Calculated properties

Task: estimate the HSEsol result for Ca2AuO2Br (No. 166).
Answer: calculated smallest direct gap 4.039 eV

Task: estimate the DFT (LDA) result for ordered Cd0.5Zn0.5Sn0.5Ge0.5O2 (No. 6).
Answer: hole mass (harmonic mean over directions) 0.520 m_e, shear modulus (Hill average) 35.56 GPa, Young's modulus (Hill average) 91.63 GPa, highest zone-centre vibration of the computed cell 608.4 cm⁻¹, Poisson's ratio (Hill average) 0.288 and longitudinal speed of sound in a polycrystal 4.257 km/s

Q: What does DFT-PBEsol give for TiNiCu (No. 63)?
A: The bulk modulus is 165 GPa.

Task: estimate the DFT (r2SCAN) result for IrNiSi4 (No. 123).
Answer: density 7.128 g/cm³, mean distance to the nearest neighbour 2.367 Å, lattice constant a 3.915 Å, lattice constant c 5.522 Å and mean distance from the Si site to its 10 nearest neighbours 2.618 Å

Task: estimate the DFT (r2SCAN) result for Mg6SnO8 (Fm-3m).
Answer: volume 10.4 Å³/atom

Q: What does DFT (r2SCAN) give for Ta4CuGa (No. 97)?
A: The volume is 16.3 Å³/atom.

Task: estimate the RS-DDH result for CaCd2Zn2Te5 (No. 160) (-1.5% uniaxial strain along [0001]).
Answer: calculated smallest direct gap 1.642 eV

Q: What does DFT (r2SCAN) give for Rb2SCl6 (No. 225) (-0.5% uniaxial strain along [111])?
A: The lattice constant a is 9.942 Å, the density is 2.810 g/cm³, the mean distance to the nearest neighbour is 2.595 Å, the shortest distance from Rb to its first shell of neighbours is 3.510 Å, the longest distance from Rb to its first shell of neighbours is 3.525 Å and the mean transverse strain is 0.106 %.

Q: What does DFT-PBEsol give for Ti4WIr3 (No. 139)?
A: The phonon-limited resistivity at 300 K is 27.8 μΩ cm.

Q: What does DFT (r2SCAN) give for Rh4Co (No. 12)?
A: The density of states within about 0.4 eV of the Fermi level is 1.240 states/eV per atom, the spin polarisation near the Fermi level is -10.26 % and the largest spin moment on one atom is 2.144 μB.

Task: estimate the PET-OMat-S+D3(BJ) (machine-learned potential) result for LiNbO3-type LiTaO3 (+1.5% biaxial strain in the (0001) plane).
Answer: energy relative to the unstrained cell 3.373 meV/atom and mean in-plane stress, positive in tension 3.333 GPa

Q: What does HLE17 give for ordered Mg1.5Zn0.5SiO4 (No. 166) (on the lattice of Mg3ZnGe2O8)?
A: The calculated smallest direct gap is 4.241 eV.

Task: estimate the DFT (r2SCAN) result for YNi4Ga (No. 65).
Answer: formation energy -0.47 eV/atom

Task: estimate the hybrid DFT (HSE06) result for CsCdBiCl6 (P312) (on the lattice of TlCdBiCl6) (remark: without LO-TO splitting).
Answer: highest zone-center phonon frequency 260 cm-1

Q: What does DFT-PBEsol give for RbK2Ag3Sb2 (No. 166)?
A: The lowest optical phonon at the zone centre (negative if imaginary) is 50.70 cm⁻¹.

Task: estimate the r²SCAN+D4 result for SrCu2O2 (I41/amd) (+1.6% uniaxial strain along [110]) (remark: doubtful: the differences between the cells may be largely numerical noise or rounding).
Answer: mean electronic relative permittivity 5.585

Task: estimate the DFT-PBEsol result for W3NbMo2Ru3Ni3 (No. 2).
Answer: bulk modulus 286 GPa

Q: What does hybrid DFT (HSE06) give for TbRu2B2 (No. 139)?
A: The density of states within about 0.2 eV of the Fermi level is 0.238 states/eV per atom, the spin polarisation near the Fermi level is 9.98 % and the largest spin moment on one atom is 6.050 μB.

Q: What does DFT (r2SCAN) give for V2In (No. 139) (remark: without LO-TO splitting)?
A: The highest zone-center phonon frequency is 304 cm-1.

Q: What does AM05 give for ordered In0.4Al0.6As0.6P0.4 (No. 160)?
A: The calculated smallest direct gap is 1.385 eV.

Q: What does hybrid DFT (HSE06) give for ordered Cd0.5Hg0.5Se (No. 8) (+1.5% biaxial strain in the (001) plane)?
A: The calculated smallest direct gap is 0.593 eV.

Q: What does DFT (r2SCAN) give for SrAlGaPo4 (No. 23)?
A: The formation energy is -0.70 eV/atom.

Task: estimate the DFT-PBEsol result for Eu2O2Se (No. 164) (-3% uniaxial strain along [11-20]).
Answer: density of states within about 0.2 eV of the Fermi level 1.923 states/eV per atom, spin polarisation near the Fermi level 97.73 %, largest spin moment on one atom 6.127 μB, energy relative to the unstrained cell 5.256 meV/atom and uniaxial stress, positive in tension -3.154 GPa

Q: What does GFN1-xTB (tight binding) give for ordered Ga0.625In0.375N (No. 156)?
A: The volume is 14.4 Å³/atom.